According to hybrid DFT (HSE06), Ru on Ga's site in wurtzite GaN (P63mc) (charge +2, spin 1/2, about Cs symmetry, nucleus: Ru with 4 N at 1.88 to 1.93 Å, part of the defect and with the most spin) (remark: transition-metal guests' couplings missed their lab check; the orbital term is left out, and may be large) has a smallest-magnitude principal value of the ¹⁰¹Ru hyperfine tensor of -6.04 MHz, an A(¹⁰¹Ru) principal component of intermediate magnitude of 79.5 MHz, a largest-magnitude principal value of the ¹⁰¹Ru hyperfine tensor of 86.8 MHz and a core-polarization part of the isotropic ¹⁰¹Ru hyperfine coupling of 18.3 MHz.